Computed values

According to r2SCAN+rVV10, MgCPH<sub>6</sub>Cl<sub>3</sub> (P1, no. 1) has a per-atom electron population of the occupied C(2p) states of 3.6, a per-atom electron population of the occupied P(3p) states of 2.9, a per-atom electron population of the occupied H(1s) states of 0.7, a band center ε_1s − E<sub>VBM</sub> of occupied H states of -4.91 eV, a per-atom electron population of the occupied Cl(3p) states of 5.8 and a band center ε_3p − E<sub>VBM</sub> of occupied Cl states of -1.05 eV.
At the r2SCAN+U level, LiCrV(PO<sub>4</sub>)<sub>2</sub>F<sub>2</sub> (P1, no. 1) shows an electron effective mass m* of 5.40 mₑ.
At the HSE06 level, dilithium disulfide (P4<sub>2</sub>/mnm, no. 136) shows a calculated direct gap E<sub>g</sub>^dir of 3.41 eV and a calculated electronic band gap E<sub>g</sub> with SOC included of 2.84 eV.
At the r2SCAN level, Ag<sub>2</sub>PbCdF<sub>8</sub> (I-4m2, no. 119) shows a formation energy from the elements of -1.88 eV atom⁻¹.
According to r2SCAN, Ba<sub>2</sub>AmTeO<sub>6</sub> (R-3, no. 148) has a net magnetic moment μ of 0.60 μB/atom.
At the r2SCAN+U+rVV10 level, Cs2WBr4Cl2 (C2/m) shows a calculated band gap of 1.40 eV.
According to r2SCAN+rVV10, C<sub>14</sub>H<sub>14</sub>CoN<sub>8</sub>O<sub>2</sub> (P2<sub>1</sub>/c, no. 14) has an electron effective mass m* of 5.70 mₑ.
At the r2SCAN level, Re<sub>3</sub>Tc (P6<sub>3</sub>/mmc, no. 194) shows an ε<sub>2</sub>^inter(0.5 eV) of 100, an ε<sub>2</sub>^inter(0.75 eV) of 51, an ε<sub>2</sub>^inter(1 eV) of 33, an ε<sub>2</sub>^inter(1.25 eV) of 26, an ε<sub>2</sub>^inter(1.5 eV) of 24 and an ε<sub>2</sub>^inter(2 eV) of 25.
According to r2SCAN, Ca3PtAu (P21/c) has a per-atom electron population of the occupied Pt(5d) states of 9.5, an E<sub>F</sub>-referenced center of mass of the occupied Pt 5d partial DOS of -3.01 eV, a per-atom electron population of the occupied Au(5d) states of 9.9 and an E<sub>F</sub>-referenced center of mass of the occupied Au 5d partial DOS of -4.80 eV.
According to r2SCAN, Sr<sub>2</sub>Pd<sub>6</sub>AlSi (C2/m, no. 12) has an average QTAIM charge of Sr of 1.44 e, an average QTAIM charge of Pd of -0.88 e, an average QTAIM charge of Al of 1.66 e and an average QTAIM charge of Si of 0.74 e.
At the r2SCAN+U+rVV10 shifted to the HSE06 gap level, ScCrCl<sub>6</sub> (C2, no. 5) shows an index of refraction at 589 nm for light polarized perpendicular to the ab-plane of 1.91, a RI at 589 nm (along a) of 1.98 and an index of refraction for b-polarized light (589 nm) of 1.98.
According to r2SCAN + spin-orbit coupling, CuTaS<sub>3</sub> (P2<sub>1</sub>/m, no. 11) has a spin-orbit-induced spin splitting in the valence band of 0.00 meV, a spin-splitting parameter α of the valence band of 0.00 eV Å, a conduction-electron spin splitting of 0.00 meV and a spin-splitting parameter α of the conduction band of 0.00 eV Å.
At the r2SCAN+U level, Ba<sub>3</sub>Ti<sub>2</sub>VO<sub>9</sub> (C2/m, no. 12) shows a C<sub>44</sub> of 105 GPa, a C<sub>55</sub> of 102 GPa, a C<sub>66</sub> of 115 GPa, a C<sub>15</sub> of -21.1 GPa, a C<sub>25</sub> of 12.7 GPa and a C<sub>35</sub> of -6.0 GPa.
According to r2SCAN shifted to the HSE06 gap, TlNbWO<sub>6</sub> (Imma, no. 74) has an energy at which direct absorption first reaches 1 per micrometre of 4.44 eV, a calculated onset–gap separation (E<sub>onset</sub> − E<sub>gap</sub>) of 0.27 eV, an energy at which direct absorption first reaches 10 per micrometre of 4.64 eV, an α at 589 nm (direct transitions only) of 0.00 per μm and an ideal PCE at 0.5 μm absorber thickness (direct transitions only) of 0.0 %.
At the r2SCAN+U level, Cs<sub>4</sub>PaU<sub>3</sub>O<sub>12</sub> (Im-3m, no. 229) shows a per-atom electron population of the occupied Cs(5p) states of 5.9, a band center ε_5p − E<sub>VBM</sub> of occupied Cs states of -6.69 eV, a per-atom electron population of the occupied Pa(6d) states of 1.6, a band center ε_6d − E<sub>VBM</sub> of occupied Pa states of -3.50 eV, a per-atom electron population of the occupied Pa(5f) states of 1.5 and a band center ε_5f − E<sub>VBM</sub> of occupied Pa states of -2.21 eV.
At the r2SCAN level, Na2CdSi2S6 (Cc) shows a main component V<sub>zz</sub> of the EFG tensor at Cd of -2.28 ×10²¹ V/m² and an electric field gradient asymmetry η at the cadmium nucleus of 0.59.
At the r2SCAN+rVV10 level, Au<sub>2</sub>Se (Pn-3m, no. 224) shows a C<sub>11</sub> of 69.7 GPa, a C<sub>12</sub> of 68.0 GPa and a C<sub>44</sub> of 1.0 GPa.
At the r2SCAN level, Sc<sub>3</sub>TaRh<sub>4</sub> (P4/mmm, no. 123) shows a ratio of absorption cross-section to particle volume for a small sphere suspended in water at wavelengths of 400 to 700 nm of 19 μm²/μm³ and a ratio of absorption cross-section to particle volume for a small sphere suspended in water at wavelengths of 700 to 1350 nm of 5.8 μm²/μm³.
According to r2SCAN, the 99Ru Mössbauer parameters of CrNi<sub>2</sub>Ru (Pmmn, no. 59) has an isomer shift (IS) at the Ru site relative to Ru metal of 0.04 mm/s, an e²qQ for Ru of -0.23 mm/s, a main component V<sub>zz</sub> of the EFG tensor at Ru of -2.93 ×10²¹ V/m² and an electric field gradient asymmetry η at the ruthenium nucleus of 0.78.
According to r2SCAN, Zr<sub>2</sub>NbZn (P4/mmm, no. 123) (remark: metallic, and in good metals electrons carry most of the heat) has a ratio of bulk to shear moduli (K/G) of 3.50, a longitudinal speed of sound of 4.57 km/s, a transverse wave speed c<sub>T</sub> of 2.08 km/s, an average sound velocity of 2.35 km/s, a Debye temp. of 260 K and a minimum phonon thermal conductivity of 0.67 W/(m K).
According to r2SCAN+rVV10, InAlTe<sub>3</sub> (P2<sub>1</sub>/c, no. 14) has a m<sub>n</sub>* at 13° to the bc-plane normal of 0.41 mₑ, a m<sub>e</sub>* (13° from [001]) of 0.60 mₑ and an electron effective mass along the b axis of 0.66 mₑ.
At the r2SCAN level, Ca<sub>2</sub>CuTaO<sub>6</sub> (P2<sub>1</sub>/m, no. 11) shows an ε<sub>2</sub>^inter(0.5 eV) of 2.0, an ε<sub>2</sub>^inter(0.75 eV) of 4.0, an ε<sub>2</sub>^inter(1 eV) of 9.1, an ε<sub>2</sub>^inter(1.25 eV) of 7.5, an ε<sub>2</sub>^inter(1.5 eV) of 6.4 and an ε<sub>2</sub>^inter(2 eV) of 4.9.
According to r2SCAN, Ta<sub>2</sub>NiRh (I4/mmm, no. 139) has a product of resistivity and electron mean free path along the least favourable axis of 7.97 ×10⁻¹⁶ Ω m².
According to r2SCAN, Sc4GaAl3 (R-3m) has a per-atom electron population of the occupied Sc(3d) states of 2.0, an E<sub>F</sub>-referenced center of mass of the occupied Sc 3d partial DOS of -1.93 eV, a per-atom electron population of the occupied Ga(4s) states of 1.2, an E<sub>F</sub>-referenced center of mass of the occupied Ga 4s partial DOS of -6.87 eV, a per-atom electron population of the occupied Ga(4p) states of 2.4 and an E<sub>F</sub>-referenced center of mass of the occupied Ga 4p partial DOS of -2.76 eV.
According to r2SCAN+rVV10, NaScSn<sub>2</sub>F<sub>8</sub> (P-1, no. 2) has an average QTAIM charge of Na of 0.89 e, an average QTAIM charge of Sc of 2.26 e, an average QTAIM charge of Sn of 1.61 e and an average QTAIM charge of F of -0.80 e.
According to r2SCAN, Sr<sub>2</sub>Au<sub>6</sub>ZnAl (C2/m, no. 12) has an ε<sub>1</sub> at 633 nm of -9.2 and an imaginary part of the dielectric function at 633 nm of 14.
At the r2SCAN level, ScNb<sub>2</sub>Ru<sub>3</sub> (P4/mmm, no. 123) shows an intraband plasma frequency of 3.87 eV, an rms electron group velocity at E<sub>F</sub> of 4.05 ×10⁵ m/s, a product of resistivity and mean free path of 15.1 ×10⁻¹⁶ Ω m², a ħω_p,min of 2.36 eV, a largest principal plasma frequency of 4.43 eV and a ρλ along the most favorable axis of 11.6 ×10⁻¹⁶ Ω m².
At the r2SCAN level, YPt<sub>2</sub>Ag (P4/mmm, no. 123) shows a spectral extent of optical hyperbolicity of 0.00 eV and a mean imaginary part of the interband dielectric function from 800 to 2500 nm of 25.
According to r2SCAN, trigonal K<sub>3</sub>ErV<sub>2</sub>O<sub>8</sub> has an electron DOS effective mass of 2.8 mₑ, an effective density of states at the conduction band edge at 300 K of 1.2e+20 cm^-3, an energy offset of the second conduction band from the first of 0.00 eV, a hole effective mass of 3.3 mₑ, a m<sub>dh</sub>* of 9.4 mₑ and an effective density of states for holes at T = 300 K of 7.2e+20 cm^-3.
According to r2SCAN, Hf5TiFe6 (Immm) has a formation energy from the elements of -0.12 eV atom⁻¹.
At the r2SCAN+U level, V<sub>6</sub>O<sub>11</sub>F (C2, no. 5) shows a shear modulus of 110 GPa, a Young's modulus E of 284 GPa, a Poisson's coefficient ν of 0.29, a mass density of 4.62 g/cm³, an inverse volume compressibility of 220 GPa and a universal anisotropy of 0.94.
According to r2SCAN+rVV10, LiInPaBr<sub>6</sub> (P-31c, no. 163) has a modulus of the Pa atomic spin moment with SO coupling of 0.90 μB and a net spin moment μ<sub>S</sub> from a spin-orbit calculation of 0.93 μB per formula unit.